First-principles data

## monolayer ZrSe2 on a polar monolayer of CuBiP2Se6, √3×√3 on 1×1 cells, rotated by 30°, the polar layer strained to fit, as the polar layer's dipole switches from away from ZrSe2 to toward it
optB86b-vdW results
remark: not checked against measurements
change in electrostatic potential discontinuity (vacuum above the slab minus vacuum below it): 0.624 V
change in conduction band offset (ZrSe2 CBM minus polar-layer CBM): -0.328 eV
average ESP shift at ZrSe2 sites relative to polar-layer sites: 0.314 V